Simulation summary

[B3LYP-D4/C-PCM] rupture of the Si–N linkage of Si(NH2)F2–N(SiH3)2 (a molecular model of silicon nitride) on reaction with the F⁻ ion in water, 3 further explicit waters, etchant at 1 mol/L, associative path (remark: this method missed its lab check; probably overstates the barrier, as another protonated group would leave first; ωB97M-V's Si-N barriers are far below those from measured etch rates): Gibbs energy rise at 25 °C (between the two points that set ωB97M-V's barrier) = 64.4 kJ/mol